When the dissociation of Al(CH3CH(CH2)CH3)3F* into Al(CH3CH(CH2)CH3)2F* and CH3CH(CH2)CH3* on Al-terminated Al3Ti(110) is calculated with harmonic transition-state theory on rev-vdW-DF2 (remark: this method missed its lab check on barriers; an earlier saddle may be higher; only an estimate, as no saddle converged), the log10 of the forward rate constant in s⁻¹ (200 °C) is 8.7, the log10 of the forward rate constant in s⁻¹ (300 °C) is 9.5, the log10 of the forward rate constant in s⁻¹ (400 °C) is 10.1 and the log10 of the backward rate constant in s⁻¹ (300 °C, per site at unit coverages) is 7.3.